First-principles data

DFT-PBEsol predicts that the (010) facet of Ti₂GeO₆ (C2/c) (12.3 Å film) has a mean nearest-neighbour (NN) spacing of 1.731 Å, a film thickness t from the outermost nuclear positions of 11.03 Å and a shortest nearest-neighbor distance of 1.631 Å.

DFT-r2SCAN predicts that the (110) facet of Ta₅Mo₃ (P4/mmm) (4.5 Å film) has a mean nearest-neighbour (NN) spacing of 2.599 Å, a film thickness t from the outermost nuclear positions of 2.169 Å and a shortest nearest-neighbor distance of 2.589 Å.

DFT-PBEsol predicts that the (100) surface of FeRhNi2 (I4/mmm) (5.3 Å film) has a mean nearest-neighbour (NN) spacing of 2.473 Å, a film thickness t from the outermost nuclear positions of 3.581 Å and a shortest nearest-neighbor distance of 2.443 Å.

DFT-r2SCAN predicts that the (0001) surface of Sc4RhNi2 (R-3m) (14.4 Å film) has a mean nearest-neighbour (NN) spacing of 2.681 Å, a film thickness t from the outermost nuclear positions of 12.68 Å and a shortest nearest-neighbor distance of 2.657 Å.

DFT-HSE06 gives the (110) facet of RbSb₂Se₄ (P-1) (10.6 Å film) a mean nearest-neighbour (NN) spacing of 2.655 Å, a film thickness t from the outermost nuclear positions of 9.988 Å and a shortest nearest-neighbor distance of 2.371 Å.

DFT-PBEsol gives the (110) facet of BiTeS (C2/m) (12.3 Å film) a mean nearest-neighbour (NN) spacing of 2.715 Å, a film thickness t from the outermost nuclear positions of 10.73 Å and a shortest nearest-neighbor distance of 2.549 Å.

DFT-PBEsol predicts that the (001) facet of SrAgBi (Pnma) (12.7 Å film) has a mean nearest-neighbour (NN) spacing of 3.010 Å, a film thickness t from the outermost nuclear positions of 11.51 Å and a shortest nearest-neighbor distance of 2.842 Å.

DFT-r2SCAN predicts that the (11-20) facet of Y₂TeS (R3m) (4.0 Å film) has a mean nearest-neighbour (NN) spacing of 2.713 Å, a film thickness t from the outermost nuclear positions of 3.215 Å and a shortest nearest-neighbor distance of 2.608 Å.

DFT-r2SCAN predicts that the (10-10) surface of V2W (P63/mmc) (4.2 Å film) has a mean nearest-neighbour (NN) spacing of 2.463 Å, a film thickness t from the outermost nuclear positions of 2.812 Å and a shortest nearest-neighbor distance of 2.315 Å.

DFT-r2SCAN gives the (010) facet of La₈AgGa₂ (C2/m) (7.7 Å film) a mean nearest-neighbour (NN) spacing of 3.136 Å, a film thickness t from the outermost nuclear positions of 5.389 Å and a shortest nearest-neighbor distance of 3.066 Å.

DFT-PBEsol gives the (100) facet of LaSc₂Rh₉ (C2/m) (8.4 Å film) a mean nearest-neighbour (NN) spacing of 2.590 Å, a film thickness t from the outermost nuclear positions of 6.655 Å and a shortest nearest-neighbor distance of 2.471 Å.

DFT-PBEsol gives the (100) surface of ZrTaCoSi2 (I-4m2) (7.5 Å film) a mean nearest-neighbour (NN) spacing of 2.462 Å, a film thickness t from the outermost nuclear positions of 6.189 Å and a shortest nearest-neighbor distance of 2.345 Å.

r2SCAN+D3(BJ) gives a two-dimensional structure of CaSn₂S₅ (Pmmn) (1 layer) a mean nearest-neighbour (NN) spacing of 2.427 Å, a vertical height h between the lowest and highest atoms of 6.527 Å, an a-axis lattice constant of 3.797 Å and a lattice constant b of 6.506 Å.

DFT-r2SCAN gives the (110) facet of Ca₃CuN₂O (P4/mmm) (12.3 Å film) a mean nearest-neighbour (NN) spacing of 2.104 Å, a film thickness t from the outermost nuclear positions of 10.01 Å and a shortest nearest-neighbor distance of 1.791 Å.

DFT-PBEsol predicts that the (001) facet of diiron phosphide (Fe₂P) (Pnma) (12.9 Å film) has a mean nearest-neighbour (NN) spacing of 2.181 Å, a film thickness t from the outermost nuclear positions of 11.44 Å and a shortest nearest-neighbor distance of 2.112 Å.

DFT-PBEsol predicts that a thin film exposing the (010) face of Ba₃SnCl₂ (about 10 Å thick (on the ordered crystal's own axes), with Sr for the outermost Ba) has a mean nearest-neighbour (NN) spacing of 3.160 Å, a vertical height h between the lowest and highest atoms of 6.722 Å and a nearest-neighbor distance between a substituted site and the rest of the film of 3.063 Å.